Hf7V in P-6m2, +2% biaxial strain in the (0001) plane; PET-OMAD-S (machine-learned potential); mean atomic volume 21.2 Å³/atom
TiZr2HfO8 in Cmmm, no. 65, (001)-plane biaxial strain: -1%; DFT-PBE; mean atomic volume 12.2 Å³/atom